Simulation summary

At the LAK on r2SCAN geometries level, a Zn atom (bonded to 4 O; 2.16 Å from the defect) at an O vacancy (charge +2; the missing O was bonded to 2 Ga and 1 Zn; nearest metals Zn at 2.2 Å, In at 2.5 Å, Ga at 2.7 Å, Ga at 3.0 Å and Zn at 3.2 Å) in amorphous In-Ga-Zn-O (In:Ga:Zn = 2:3:1) (remark: such values missed their lab check; a learned potential made the glass) shows a quadrupole coupling C_Q of ⁶⁷Zn of 26.3 MHz.